Simulation summary

- glassy InGaZnO₄, O atom (bonded to 2 Ga and 1 Zn; 2.83 Å from the defect) at interstitial H (charge -1; as H on metal; nearest metals Zn at 1.6 Å, In at 2.1 Å, Zn at 2.8 Å, In at 3.0 Å and Ga at 3.3 Å): r2SCAN (remark: not checked against measurements; a learned potential made the glass; usually not the lowest form at this charge; without the cell's charged background, about 0.2 eV higher per unit of positive charge; with the core hole its sign may differ) initial-state chemical shift of the O 1s binding energy from its mean in the defect-free film 0.48 eV, initial-state contribution to the O 1s binding energy shift, referenced to the same atom with no defect present 0.01 eV